Computed values

A primary knock-on arsenic atom in ordered In0.5Ga0.5As (CuAu-ordered zinc blende, struck atom bonded to 2 Ga and 2 In, 144-atom supercell at 0 K, kick along [-1 0.89 0.53], 12° off the nearest bond, aimed 0.5 Å wide of the Ga atom 2.4 Å ahead, single trajectory following a 10.9 eV recoil) was studied in r2SCAN molecular dynamics, where its PKA kinetic energy at t = 679.79 fs equals 0.02 eV.